DFT results

Within r2SCAN, orthorhombic BaAuZn2Ga [Imm2, No. 44] is found to have a volumetric mass density of 7.916 g/cc, an average distance from each atom to its closest neighbor of 2.792 Å, a unit cell dimension a of 4.668 Å, a unit cell dimension b of 4.711 Å, a cell length c of 10.20 Å and a ⟨d⟩ from the Au site to its 4 NNs of 2.644 Å.

monoclinic Hf3ZrS8 [P2/m, No. 10] was studied in r2SCAN, where its volumetric mass density equals 5.482 g/cc, its average distance from each atom to its closest neighbor equals 2.518 Å, its unit cell dimension b equals 3.701 Å, its conventional unit cell angle β equals 90.03 degrees and its ⟨d⟩ from the S site to its 3 NNs equals 2.544 Å.

Within r2SCAN, cubic Be4SeO7 [F-43m, No. 216] is found to have a volumetric mass density of 3.716 g/cc, an average distance from each atom to its closest neighbor of 1.620 Å, a unit cell dimension a of 7.403 Å and a ⟨d⟩ from the Se site to its 6 NNs of 1.814 Å.

Within r2SCAN+D3(BJ), monoclinic Sn2TeSe2S4 [C2, No. 5] is found to have a volumetric mass density of 4.830 g/cc, an average distance from each atom to its closest neighbor of 2.612 Å, a unit cell dimension a of 6.515 Å, a unit cell dimension b of 11.27 Å, a cell length c of 6.099 Å and a conventional unit cell angle β of 90.07 degrees.